crystal	case	theory	remark	result
gaseous La(iPrCp)	name: (isopropylcyclopentadienyl)lanthanum	ωB97M-V//ωB97X-D3(BJ)	a ground state's spin is unsure; spin-contaminated; not a one-electron transition, so may not be a spectrum's first strong band	La 6s character of the vertically ionized orbital 67 %; La 5d character of the vertically ionized orbital 26 %; contribution from outside the free atoms' occupied shells to the orbital emptied by vertical ionisation 5 %; rms radius of the orbital vacated by ionization without geometry relaxation 2.4 Å
gaseous LaH	name: lanthanum monohydride	ωB97M-V//ωB97X-D3(BJ)	spin-contaminated; not a one-electron transition, so may not be a spectrum's first strong band	La 6s character of the vertically ionized orbital 71 %; La 5d character of the vertically ionized orbital 24 %; contribution from outside the free atoms' occupied shells to the orbital emptied by vertical ionisation 5 %; rms radius of the orbital vacated by ionization without geometry relaxation 2.3 Å
gaseous LaMe	name: methyllanthanum	ωB97M-V//ωB97X-D3(BJ)	not a one-electron transition, so may not be a spectrum's first strong band	La 6s character of the vertically ionized orbital 80 %; La 5d character of the vertically ionized orbital 16 %; rms radius of the orbital vacated by ionization without geometry relaxation 2.4 Å
gaseous LaMe2	name: dimethyllanthanum	ωB97M-V//ωB97X-D3(BJ)	-	La 6s character of the vertically ionized orbital 60 %; La 5d character of the vertically ionized orbital 31 %; contribution from outside the free atoms' occupied shells to the orbital emptied by vertical ionisation 8 %; rms radius of the orbital vacated by ionization without geometry relaxation 2.3 Å